DFT results

r²SCAN gives the (001) Si<sub>2</sub>BP surface (space group I-42d) (remark: may be polar) a surface energy γ of 1.74 J/m².

optB86b-vdW gives Ga<sub>3</sub>Ba<sub>4</sub>Si (space group Pmm2) a net spin moment of 0.00 μB per atom.

r2SCAN+rVV10 predicts that B2 CoFe (space group Pm-3m) has a heat of formation of -0.22 eV per atom.

r2SCAN+rVV10 predicts that the (110) AgBSe<sub>2</sub> surface (space group I-42d) has a surface energy γ of 0.35 J/m².